DFT results

a search for surface states (r2SCAN) run on ordered Sc0.5In0.5N (Pmc21, orthorhombic), face: (1 1 0) finished: theoretical part of the gap that surface states fill = 0.58 eV, theoretical reach of filled surface states into the gap = 0.32 eV, theoretical reach of empty surface states into the gap = 0.26 eV
a search for surface states (r2SCAN+rVV10) run on Ag2ZnGeTeS3 (Cm, monoclinic), face: (2 0 -1) (remark: may differ on a face or cut of like energy; a narrow gap among heavy atoms, without spin-orbit coupling) finished: theoretical part of the gap that surface states fill = 0.47 eV
a search for surface states (r2SCAN) run on MgZrO3 (R-3, rhombohedral) (remark: may differ on a face or cut of like energy) finished: theoretical part of the gap that surface states fill = 0.00 eV, theoretical reach of filled surface states into the gap = 0.00 eV, theoretical reach of empty surface states into the gap = 0.00 eV
a search for surface states (r2SCAN) run on Mg3MoO6 (R-3, rhombohedral), face: (0 1 2) finished: theoretical part of the gap that surface states fill = 0.05 eV, theoretical reach of filled surface states into the gap = 0.05 eV, theoretical reach of empty surface states into the gap = 0.00 eV
a search for surface states (r2SCAN) run on Ba2TiSi2O8 (P4bm), face: (1 1 0) (remark: a learned potential puts a cut that couldn't be used 0.25 J/m² lower) finished: theoretical part of the gap that surface states fill = 3.78 eV, theoretical reach of filled surface states into the gap = 1.10 eV, theoretical reach of empty surface states into the gap = 2.69 eV
a search for surface states (r2SCAN) run on CaBe2N2 (I4/mcm, tetragonal), face: (0 0 1), atoms: as cut finished: theoretical part of the gap that surface states fill = 2.91 eV
a search for surface states (r2SCAN+rVV10) run on AgGa2AsSe2 (Cc, monoclinic) finished: theoretical part of the gap that surface states fill = 0.00 eV, theoretical reach of filled surface states into the gap = 0.00 eV, theoretical reach of empty surface states into the gap = 0.00 eV
a search for surface states (r2SCAN) run on Mg2ZnO3 (Immm) (remark: may differ on a face or cut of like energy) finished: theoretical part of the gap that surface states fill = 0.53 eV, theoretical reach of filled surface states into the gap = 0.06 eV, theoretical reach of empty surface states into the gap = 0.48 eV
a search for surface states (r2SCAN) run on ilmenite-type ZnSnO3 (R-3, rhombohedral) finished: theoretical part of the gap that surface states fill = 0.00 eV, theoretical reach of filled surface states into the gap = 0.00 eV, theoretical reach of empty surface states into the gap = 0.00 eV
a search for surface states (r2SCAN) run on alpha-BeO, face: (1 0 0), atoms: as cut finished: theoretical part of the gap that surface states fill = 4.22 eV, theoretical reach of filled surface states into the gap = 0.61 eV, theoretical reach of empty surface states into the gap = 3.61 eV
a search for surface states (r2SCAN+rVV10) run on Ag4CdGe2S7 (Cc, monoclinic), face: (0 1 0), atoms: as cut finished: theoretical part of the gap that surface states fill = 0.17 eV, theoretical reach of filled surface states into the gap = 0.02 eV, theoretical reach of empty surface states into the gap = 0.15 eV
a search for surface states (r2SCAN) run on MgBeS2 (I-42d, tetragonal), face: (1 1 0), atoms: as cut finished: theoretical part of the gap that surface states fill = 0.24 eV, theoretical reach of filled surface states into the gap = 0.08 eV, theoretical reach of empty surface states into the gap = 0.16 eV
a search for surface states (r2SCAN) run on wulfenite (PbMoO4) (I41/a, tetragonal), face: (1 0 1) finished: theoretical part of the gap that surface states fill = 0.00 eV, theoretical reach of filled surface states into the gap = 0.00 eV, theoretical reach of empty surface states into the gap = 0.00 eV
a search for surface states (r2SCAN) run on CuTaO3 (C2/m, monoclinic), face: (0 0 1) finished: theoretical part of the gap that surface states fill = 0.02 eV, theoretical reach of filled surface states into the gap = 0.02 eV, theoretical reach of empty surface states into the gap = 0.00 eV
a search for surface states (r2SCAN) run on CdAsP (Pna21, orthorhombic), face: (1 1 0) finished: theoretical part of the gap that surface states fill = 0.06 eV, theoretical reach of filled surface states into the gap = 0.00 eV, theoretical reach of empty surface states into the gap = 0.06 eV
a search for surface states (r2SCAN) run on IrSb2 (P21/c, monoclinic) (remark: may differ on a face or cut of like energy) finished: theoretical part of the gap that surface states fill = 0.56 eV
a search for surface states (r2SCAN) run on Mg2Ge2AsP3 (C2, monoclinic), face: (1 1 -1) finished: theoretical part of the gap that surface states fill = 0.61 eV, theoretical reach of filled surface states into the gap = 0.00 eV, theoretical reach of empty surface states into the gap = 0.61 eV
a search for surface states (r2SCAN) run on BaTe2O6 (Cmcm, orthorhombic), face: (0 1 0) finished: theoretical part of the gap that surface states fill = 0.04 eV, theoretical reach of filled surface states into the gap = 0.00 eV, theoretical reach of empty surface states into the gap = 0.04 eV
a search for surface states (r2SCAN+rVV10) run on InSiS3 (R-3) finished: theoretical part of the gap that surface states fill = 0.00 eV, theoretical reach of filled surface states into the gap = 0.00 eV, theoretical reach of empty surface states into the gap = 0.00 eV
a search for surface states (r2SCAN) run on Er2Ti2O7 pyrochlore, face: (2 1 1) (remark: 4f levels left out) finished: theoretical part of the gap that surface states fill = 0.70 eV, theoretical reach of filled surface states into the gap = 0.55 eV, theoretical reach of empty surface states into the gap = 0.14 eV
a search for surface states (r2SCAN) run on CaZn2N2 (P-3m1, trigonal), face: (1 0 1) finished: theoretical part of the gap that surface states fill = 0.04 eV, theoretical reach of filled surface states into the gap = 0.01 eV, theoretical reach of empty surface states into the gap = 0.03 eV
a search for surface states (r2SCAN+rVV10) run on ZnTiN2 (Pna21), face: (0 1 0) (remark: may differ on a face or cut of like energy) finished: theoretical part of the gap that surface states fill = 0.48 eV, theoretical reach of filled surface states into the gap = 0.07 eV, theoretical reach of empty surface states into the gap = 0.41 eV
a search for surface states (r2SCAN) run on Cu2ZnSiTe2Se2 (C2), face: (1 0 1) finished: theoretical part of the gap that surface states fill = 0.40 eV, theoretical reach of filled surface states into the gap = 0.00 eV, theoretical reach of empty surface states into the gap = 0.40 eV
a search for surface states (r2SCAN) run on Mg3SbN (Pm-3m), face: (1 1 0), atoms: as cut finished: theoretical part of the gap that surface states fill = 1.23 eV
a search for surface states (r2SCAN) run on AgGaTeSe (Cc, monoclinic) (remark: may differ on a face or cut of like energy) finished: theoretical part of the gap that surface states fill = 0.00 eV, theoretical reach of filled surface states into the gap = 0.00 eV, theoretical reach of empty surface states into the gap = 0.00 eV
a search for surface states (r2SCAN) run on Sr3Cu2Sc2O5S2 (I4/mmm), face: (0 0 1), atoms: as cut finished: theoretical part of the gap that surface states fill = 1.62 eV, theoretical reach of filled surface states into the gap = 0.00 eV, theoretical reach of empty surface states into the gap = 1.62 eV
a search for surface states (r2SCAN+rVV10) run on BaLaCuTe3 (Pnma, orthorhombic), face: (0 0 1) finished: theoretical part of the gap that surface states fill = 0.15 eV, theoretical reach of filled surface states into the gap = 0.13 eV, theoretical reach of empty surface states into the gap = 0.02 eV
a search for surface states (r2SCAN) run on Ga4Al2O9 (P-3c1, trigonal), face: (0 0 1), atoms: as cut finished: theoretical part of the gap that surface states fill = 3.59 eV, theoretical reach of filled surface states into the gap = 0.63 eV, theoretical reach of empty surface states into the gap = 2.96 eV